We ran PBEsol on cubic RuRh₃ (space group Pm3̄m, No. 221) and found that its calculated band gap is 0.00 eV.